## copper metasilicate in Pmma, #51, Nb(Si) defect, 12.5% Nb
GAM results
remark: not the ground state
calculated highest occupied to lowest unoccupied eigenvalue gap: 0.000 eV

## ZrVI6 in P-31m, #162, Te(I) defect, 1 in 18
DFT-LDA results
remark: not the ground state; doubtful: the moment doesn't fit the electron count, so bands are partly filled on this k-mesh
calculated highest occupied to lowest unoccupied eigenvalue gap: 0.000 eV

## ordered GaP0.5Sb0.5 in P3m1, #156, Sn(Sb) defect (site 2 of 2), 1 in 8
r2SCAN+SOC results
calculated highest occupied to lowest unoccupied eigenvalue gap: 0.000 eV

## ordered In0.75Al0.25As0.75Sb0.25 in Pm, #6, neutral Al(In) defect (next to 4 As), 32-atom cell
optB88-vdW results
calculated highest occupied to lowest unoccupied eigenvalue gap: 0.000 eV

## Sr3BeN2O in P4/mmm, Li substituting for Be, 1 in 4
HSE06 hybrid DFT results
calculated highest occupied to lowest unoccupied eigenvalue gap: 0.000 eV

## cadmium diarsenide in I4_122, #98, Au(Cd) defect, 1 in 8
DFT-LDA results
calculated highest occupied to lowest unoccupied eigenvalue gap: 0.000 eV

## K2Te5 in C2/m, #12, neutral Cu(i) defect, 28-atom cell
DFT (PBEsol) results
calculated highest occupied to lowest unoccupied eigenvalue gap: 0.000 eV

## zirconium diselenide in P4/nmm, #129, Sb(Se) defect (8-fold site), 1 in 16
DFT-LDA results
calculated highest occupied to lowest unoccupied eigenvalue gap: 0.000 eV

## 2H-tungsten disulfide, Cd(W) defect, 1 in 8
r2SCAN50 results
remark: doubtful: the moment doesn't fit the electron count, so bands are partly filled on this k-mesh
calculated highest occupied to lowest unoccupied eigenvalue gap: 0.000 eV
total spin magnetic moment of the cell: 3.5 μB
maximum local spin moment: 0.541 μB

## tetragonal palladium oxide in P4_2/mmc, #131, N(O) defect, 1 in 16
GAM results
calculated highest occupied to lowest unoccupied eigenvalue gap: 0.000 eV

## ordered In0.25Ga0.75P0.5Sb0.5 in P-4m2, #115, B(Ga) defect (next to 4 Sb), 1 in 12
GAM results
calculated highest occupied to lowest unoccupied eigenvalue gap: 0.021 eV

## wurtzite beryllium oxide in P6_3mc, #186, Ru(Be) defect, 12.5% Ru
HSE06 hybrid DFT results
calculated highest occupied to lowest unoccupied eigenvalue gap: 3.487 eV

## ordered In0.25Al0.75P0.25As0.75 in P3m1, #156, neutral Va(As) defect (site 4 of 6), 48-atom cell
DFT (PBEsol) results
calculated highest occupied to lowest unoccupied eigenvalue gap: 0.000 eV

## Sn4PtSe10 in P-3m1, #164, neutral Va(Sn) defect (site 2 of 2), 45-atom cell
r2SCANh+SOC results
remark: doubtful: the cell's symmetry or starting geometry may have kept it from a lower structure
calculated highest occupied to lowest unoccupied eigenvalue gap: 0.112 eV

## Ga3NPAs in P3m1
r2SCAN meta-GGA results
calculated highest occupied to lowest unoccupied eigenvalue gap: 0.000 eV

## MgZnMo2N4 in P-3m1, neutral Mo vacancy, 32-atom cell
DFT (PBEsol) results
remark: doubtful: the moment doesn't fit the electron count, so bands are partly filled on this k-mesh
calculated highest occupied to lowest unoccupied eigenvalue gap: 0.000 eV

## BaAgInP2 in C2/m, #12, neutral Va(Ba) defect, 30-atom cell
DFT-LDA results
calculated highest occupied to lowest unoccupied eigenvalue gap: 0.000 eV

## InFeB2O6 in R-3, #148, Pb(In) defect, 1 in 4
vdW-DF results
remark: not the ground state
calculated highest occupied to lowest unoccupied eigenvalue gap: 0.030 eV

## Hg7Se2Te5 in Cm
HSE06 hybrid DFT results
calculated highest occupied to lowest unoccupied eigenvalue gap: 0.060 eV

## Ba4GeTeI2 in P2/m, #10, neutral Ge(Te) defect, 32-atom cell
HISS results
calculated highest occupied to lowest unoccupied eigenvalue gap: 0.000 eV
total spin magnetic moment of the cell: 2 μB
maximum local spin moment: 0.435 μB

## Li8PtO6 in R-3, #148, N(O) defect, 4.17% N
rMS-RPBEl results
calculated highest occupied to lowest unoccupied eigenvalue gap: 0.913 eV

## Ag2MnCl5 in P1, #1
HSE03 results
calculated highest occupied to lowest unoccupied eigenvalue gap: 1.415 eV
maximum local spin moment: 3.771 μB

## VNbO4 in C2/c, neutral V vacancy, 24-atom cell
TASK results
calculated highest occupied to lowest unoccupied eigenvalue gap: 0.417 eV

## MgTa2S4 in Imm2
rev-vdW-DF2 results
calculated highest occupied to lowest unoccupied eigenvalue gap: 0.116 eV

## AuTlS2 in P4/mbm, #127, Co(Au) defect, 1 in 8
r2SCAN meta-GGA results
calculated highest occupied to lowest unoccupied eigenvalue gap: 0.000 eV

## indium arsenide, Re(In) defect, 3.7% Re
vdW-DF-cx results
calculated highest occupied to lowest unoccupied eigenvalue gap: 0.000 eV

## HfZrTiPdNi3As4 in P1, #1, Si(As) defect (5-fold site), 1 in 12
SOGGA results
calculated highest occupied to lowest unoccupied eigenvalue gap: 0.000 eV

## Sc2VO5 in I-4, #82
HSE06 hybrid DFT results
calculated highest occupied to lowest unoccupied eigenvalue gap: 0.468 eV
maximum local spin moment: 1.227 μB

## ordered In0.5Al0.5N in Pm, #6, C(N) defect (site 3 of 8), 1 in 16
HSE06 hybrid DFT results
calculated highest occupied to lowest unoccupied eigenvalue gap: 1.076 eV
total spin magnetic moment of the cell: 1 μB
maximum local spin moment: 0.306 μB

## Ga3AlSe2S2 in P3m1, neutral Ga-on-Se antisite (site 1 of 2), 32-atom cell
HISS results
remark: doubtful: the moment doesn't fit the electron count, so bands are partly filled on this k-mesh
calculated highest occupied to lowest unoccupied eigenvalue gap: 0.000 eV
total spin magnetic moment of the cell: 1.5 μB
maximum local spin moment: 0.274 μB

## ordered Sn0.8Ge0.2S0.2Se1.8 in P1, #1, neutral S(i) defect, 30-atom cell
vdW-DF-C09 results
calculated highest occupied to lowest unoccupied eigenvalue gap: 0.000 eV

## ordered MgGa0.5Al1.5O4 in R3m, #160, P(O) defect (next to 3 Al and 1 Mg), 1 in 32
HSE06 hybrid DFT results
calculated highest occupied to lowest unoccupied eigenvalue gap: 0.701 eV
total spin magnetic moment of the cell: 1 μB
maximum local spin moment: 0.331 μB